Simulation summary

r2SCAN+rVV10 run on MgS(100)/tetragonal HfO₂(101), fit 4 finished: interfacial work of separation = 0.745 J m⁻², closest atomic contact across the interface = 2.01 Å, interface dipole barrier = -0.340 eV